DFT results

## wurtzite zinc(II) oxide (space group P6₃mc, #186), complex of substitutional Cu on the Zn site and substitutional Al on the Zn site, charge 0
r2SCAN meta-GGA results
QTAIM charge of a single Zn atom 4.2 Å away from the defect centre: 1.27 e
QTAIM charge of a single Zn atom 4.3 Å away from the defect centre: 1.27 e
Zn Bader charge (mean of 2 atoms, 4.4 Å from defect centre): 1.27 e
QTAIM charge of a single Zn atom 4.7 Å away from the defect centre: 1.27 e